{"compound": "tetragonal TaV2Ga2", "space_group": "P4/mbm", "method": "DFT (r2SCAN)", "magnetic moment per atom [μB per atom]": 0.00}
{"compound": "orthorhombic BaSr4Pd2", "space_group": "Ima2", "method": "DFT (r2SCAN)", "Ba 5d partial density of states at the Fermi level per eV per Ba atom": 0.89, "Sr 4d partial density of states at the Fermi level per eV per Sr atom": 0.57, "Pd 4d partial density of states at the Fermi level per eV per Pd atom": 0.066}
{"compound": "triclinic C10H12O3N2", "space_group": "P1", "method": "r²SCAN+rVV10", "energy separation ΔE to the next valence band [eV]": 0.05}
{"compound": "tetragonal LaPt2Zn9", "space_group": "I41/amd", "method": "DFT (r2SCAN)", "spectral width of the hyperbolic regime [eV]": 0.00, "mean imaginary part of the interband dielectric function from 800 to 2500 nm": 54}
{"compound": "monoclinic NbO2", "space_group": "P2/c", "method": "DFT (r2SCAN)", "ε1 at 633 nm": -1.2, "absorptive part ε2 of the complex permittivity for 633 nm light": 5.9}
{"compound": "monoclinic RhIrSb6", "space_group": "C2/m", "method": "r²SCAN+rVV10", "E_form [eV per atom]": -0.41}
{"compound": "tetragonal FeRh4Cu", "space_group": "P4/mmm", "method": "DFT (r2SCAN)", "average QTAIM charge of Fe [e]": 0.60, "average QTAIM charge of Rh [e]": -0.20, "average QTAIM charge of Cu [e]": 0.19}
{"compound": "monoclinic Ba2CuCr2F14", "space_group": "C2/c", "method": "r²SCAN+U", "magnetic moment per atom [μB per atom]": 0.16}
{"compound": "triclinic Sr5Se7", "space_group": "P-1", "method": "r²SCAN+rVV10 shifted to the HSE06 gap", "theoretical onset–gap separation (E_onset − E_gap) [eV]": 0.13, "direct optical absorption onset E_onset at 10 μm⁻¹ [eV]": 2.94, "α_dir(589 nm) [per μm]": 0.00, "maximum theoretical PV efficiency for a 0.5-micrometer-thick absorber (direct absorption only) [%]": 9.7}
{"compound": "monoclinic In2NpBr4Cl2", "space_group": "C2/m", "method": "r²SCAN+rVV10 shifted to the HSE06 gap", "theoretical onset–gap separation (E_onset − E_gap) [eV]": 0.18, "direct optical absorption onset E_onset at 10 μm⁻¹ [eV]": 3.91, "α_dir(589 nm) [per μm]": 0.00, "maximum theoretical PV efficiency for a 0.5-micrometer-thick absorber (direct absorption only) [%]": 10.2}
{"compound": "orthorhombic LuAlSi", "space_group": "Cmcm", "method": "DFT (r2SCAN)", "Al quadrupolar coupling magnitude [MHz]": 5.84, "highest nuclear quadrupole resonance frequency of aluminum [MHz]": 1.71, "EFG tensor eigenvalue Vzz for Si [×10²¹ V/m²]": 1.76, "electric field gradient asymmetry η at the silicon nucleus": 0.98}
{"compound": "monoclinic C6H10N3O11P2Tb", "space_group": "C2/c", "method": "r²SCAN+rVV10", "B/G": 2.09, "compressional wave velocity [km s⁻¹]": 4.69, "transverse wave speed cT [km s⁻¹]": 2.54, "average speed of sound [km s⁻¹]": 2.83, "θD [K]": 388, "minimum phonon thermal conductivity [W/m·K]": 1.1}